formula; case; method; remark; IE of occupied level 7, numbered from the top with degenerate levels merged [eV]; IE of occupied level 8, numbered from the top with degenerate levels merged [eV]; IE of occupied level 9, numbered from the top with degenerate levels merged [eV]; IE of occupied level 10, numbered from the top with degenerate levels merged [eV]; IE of occupied level 11, numbered from the top with degenerate levels merged [eV]; IE of occupied level 12, numbered from the top with degenerate levels merged [eV]
gaseous TaF5(PMe3); name: pentafluoro(trimethylphosphine)tantalum; G0W0@ωB97X-D3(BJ)//ωB97X-D3(BJ); not checked against measurements; 15.2; 15.7; 16.0; 16.1; 16.3; 16.5